Calculated properties

Calculations on LiGaTe2 in P-4m2 with r2SCAN yield an average κL at 300 K of 11.43 W m⁻¹ K⁻¹, a lattice thermal conductivity κ⊥ (normal to c) at 300 K of 14.51 W m⁻¹ K⁻¹, a lattice thermal conductivity in the c direction at 300 K of 5.270 W m⁻¹ K⁻¹ and an isotopically pure lattice thermal conductivity κ_pure at 300 K, averaged over x, y and z of 12.03 W m⁻¹ K⁻¹.

Calculations on Hg6S3Se2Te in R3m with PBEsol yield a K0 of 52 GPa.